{"formula": "Ba3Zn2In3", "sg": "#63", "xc": "r2SCAN+rVV10", "cell volume per atom [Å^3/atom]": 31.9}
{"formula": "Sm2O3", "sg": "C2/m", "xc": "G0W0 with the Bethe-Salpeter equation (from r2SCAN)", "remark": "estimated for the indirect exciton, with the direct one at 5.39 eV; 4f levels left out", "theoretical G0W0+BSE optical gap [eV]": 5.25, "expt.": "Sm2O3 (B-form, C2/m): optical gap = 5.04 eV (film, 298 K, UV absorption edge)"}
{"formula": "Ta2MoRe", "sg": "#225", "case": "(110) slab", "xc": "the study of adsorption in HSE06+D4 (starting from r2SCAN's structures)", "H* adsorption energy ΔE_ads (hybrid DFT, HSE06+D4) [eV]": -1.25}
{"formula": "LaLuO2", "sg": "#166", "xc": "r2SCAN+rVV10", "ρ_calc [g/cm3]": 9.67, "formation energy with respect to competing phases [meV per atom]": 35, "cohesive energy [eV atom⁻¹]": 6.83, "DOS at the Fermi level [per eV per atom]": 0.16}
{"formula": "Dy3InSe2", "sg": "#164", "case": "(01-11) slab", "xc": "r2SCAN+rVV10", "remark": "perhaps lowered by a distortion", "specific surface energy [J/m²]": 1.03}
{"formula": "PdHf6Mo11O48", "sg": "Cm", "xc": "r2SCAN+rVV10", "cell volume per atom [Å^3/atom]": 14.9}
{"formula": "CdBeS2", "sg": "#33", "xc": "r2SCAN+rVV10", "ρ_calc [g/cm3]": 4.07, "formation energy with respect to competing phases [meV per atom]": 24, "cohesive energy [eV atom⁻¹]": 3.82}
{"formula": "SnB4O7", "sg": "#31", "case": "(110) slab", "xc": "r2SCAN meta-GGA", "specific surface energy [J/m²]": 0.74}
{"formula": "FeBeB", "sg": "Cmcm", "case": "(111) surface", "xc": "BEEF-vdW, on RPBE's structures", "H adsorption energy (BEEF-vdW) [eV]": -0.70, "adsorption energy ΔE_ads of CO calculated with the BEEF-vdW functional [eV]": -1.86, "difference in adsorption energies (H minus CO) at the BEEF-vdW level [eV]": 1.17}
{"formula": "FeAl", "sg": "#123", "case": "(102) slab", "xc": "r2SCAN meta-GGA", "WF [eV]": 4.39}
{"formula": "Ho4O4S3", "sg": "Amm2", "case": "(100) surface", "xc": "band alignment in G0W0 (on r2SCAN's bands)", "remark": "a learned potential puts a cut that couldn't be used 0.09 J/m² lower; 4f levels left out", "quasiparticle ionisation energy (IE) from G_0W_0 [eV]": 6.24, "EA (G0W0) [eV]": 2.60, "hole barrier height from Si (G0W0, most stable facet) [eV]": 0.30, "minimum band offset relative to Si (G0W0) [eV]": 0.30, "CBO vs Si (G0W0, most stable face) [eV]": 2.01}
{"formula": "La4As2O", "sg": "#139", "xc": "r2SCAN+rVV10", "shear modulus [GPa]": 30, "Young's modulus [GPa]": 81}
{"formula": "Al16Ti7TcO40", "sg": "#42", "case": "(001) slab", "xc": "r2SCAN meta-GGA", "specific surface energy [J/m²]": 1.32}
{"formula": "C40 TaSi2", "sg": "#181", "case": "dilute limit of Ag doping", "xc": "r2SCAN meta-GGA", "dilute heat of solution of Ag [eV]": 1.81, "solution energy of Ag at the solubility limit [eV]": 1.81, "misfit volume of Ag [Å³]": 7.0, "solute–vacancy binding energy of silver [eV]": 0.04}
{"formula": "BaSnGe3O9", "sg": "#188", "xc": "HSE06 hybrid DFT", "B (HSE06) [GPa]": 101, "elastic shear modulus μ at the HSE06 level [GPa]": 44, "HSE06 Young's modulus [GPa]": 114}
{"formula": "AgAl3As2Te2", "sg": "#115", "xc": "r2SCAN+rVV10", "remark": "or more", "effective hole mass mh* along the direction of largest mass [m0]": 50}